Calculations on ScHf3Al8 in P3m1 with r²SCAN+rVV10+SOC yield an electronic DOS in a window of about ±0.4 eV centered on the Fermi energy of 0.379 states/eV per atom.
With DFT-PBEsol, we obtain for the (11-20) surface of In2Al3P4Sb in R3m (6.1-Å-thick slab) an E_vac − E_VBM of 5.12 eV.
With DFT (r2SCAN), we obtain for magnesium cyanamide (MgCN2) in I-42d a cell volume per atom of 13.8 Å3/atom.
With DFT-PBEsol, we obtain for BaMgPF in P4/nmm a cell volume per atom of 21.5 Å3/atom.
Calculations on Nb2Sn3 in Cmce with PET-MAD-S 1.6 (machine-learned potential) yield an enthalpy of formation of -0.14 eV per atom.
Calculations on a two-dimensional crystal of InSb2Se in R3m (2-layer stack) with DFT (r2SCAN) yield a computed band gap of 0.00 eV.
With PET-MAD-S 1.6 (machine-learned potential), we obtain for the (11-20) surface of La2RuSi in R3m (4.2-Å-thick slab) a γ_surf of 0.98 J m-2.
Calculations on the (11-20) surface of NbW2AlN4 in P3m1 (4.5-Å-thick slab) with DFT-PBEsol yield an electron affinity of 3.52 eV.
With hybrid DFT (HSE06), we obtain for the (100) surface of Ni2SnSb in Pmmn (11.9-Å-thick slab) (remark: doubtful: it includes the strain energy of another functional's geometry) a γ_surf of 1.28 J m-2.
Calculations on the point defect I_S (site 1 of 3) in Pb5CdS3Se3 in Pmm2 (site fraction 1/6) with DFT (r2SCAN) yield a unit cell dimension a of 4.259 Å, a lattice parameter b of 6.139 Å, a c lattice constant of 13.00 Å, a mean dopant–neighbour distance over the 6 closest atoms of 3.318 Å and a per-atom volume change ΔV/V0 of 5.090 %.
With DFT-PBEsol, we obtain for TiVS2 in P-31m (remark: doubtful) an enthalpy of mixing ΔH_mix from the P63/mmc end members TiS and VS of 9.285 meV atom⁻¹.
Calculations on the (001) surface of Ti4Pd4Zn in I4/mmm (7.6-Å-thick slab) with vdW-DF-cx yield a work function Φ of 3.73 eV.
Calculations on CoNiCu3 in Cm with AM05 yield a magnetization M of 0.33 μB/atom.
With DFT-PBEsol, we obtain for the (110) surface of Rh2CoAl in Fm-3m (8.3-Å-thick slab) a γ_surf of 2.22 J m-2.
With DFT (r2SCAN), we obtain for the (101) surface of CaCoSb2 in P4/nmm (7.8-Å-thick slab) an electronic DOS in a window of about ±0.2 eV centered on the Fermi energy of 0.538 states/eV per atom, a DOS spin polarization near EF of 15.97 % and a max. atomic spin moment ms of 2.037 μB.
Calculations on the (10-10) surface of Cr3Fe3GeAs2 in P-62m (15.3-Å-thick slab) with hybrid DFT (HSE06) (remark: doubtful) yield a work function Φ of 4.19 eV.
With WC, we obtain for WMoRhCo5 in Amm2 a magnetization M of 0.15 μB/atom.
With DFT-PBEsol, we obtain for the (110) surface of Y4ScAu5 in P4/mmm (7.4-Å-thick slab) an electronic DOS in a window of about ±0.2 eV centered on the Fermi energy of 0.869 states/eV per atom.
Calculations on the point defect Cd_Cu in YScAgCu in P4mm (site fraction 1/8) with rVV10 (remark: doubtful: it includes the strain energy of another functional's geometry) yield a substitutional energy of 0.16 eV.
With DFT-PBEsol, we obtain for ZnInAsTe in R3m an elastic stiffness c33 of 96.51 GPa, an elastic stiffness c44 of 20.59 GPa, a polycrystalline Poisson's ratio ν (Hill average) of 0.297, a speed of sound (longitudinal, polycrystalline) of 3.881 km/s, a S-wave velocity of the polycrystalline material of 2.086 km/s and an elastic Debye temperature θD of 228.0 K.
With DFT (r2SCAN), we obtain for the (001) surface of α-cristobalite germanium dioxide in P41212 (5.4-Å-thick slab) an E_vac − E_VBM of 8.38 eV.
Calculations on Ga3NAsSb in Imm2 with DFT-PBEsol (remark: without LO-TO splitting) yield a highest optical phonon frequency at Γ of 400 cm⁻¹.
With DFT (r2SCAN), we obtain for Sc4In3N7 in Immm a unit cell dimension a of 3.243 Å, a lattice parameter b of 4.574 Å and a c lattice constant of 22.49 Å.
Calculations on the point defect Ga_Ti in dititanium carbide (Ti2C) in I41/amd (site fraction 1/16) with DFT-PBEsol yield a substitutional energy of 2.03 eV.